antipolar orthorhombic (Pbca) Hf0.5Zr0.5O2 with La on 3.12% of the cation sites and Ta on 3.12% of the cation sites, stress-free, one quasi-random Hf15Zr15LaTaO64 cell
functional: GGA-PBEsol
remark: not checked against measurements
pseudocubic lattice parameter, shortest axis: 5.024 Å
bpc (apc ≤ bpc ≤ cpc): 5.074 Å
long-axis lattice parameter of the pseudocubic cell: 5.242 Å